Calculated properties

* LaTe3 [Cmcm]: r2SCAN+rVV10 bulk modulus 42 GPa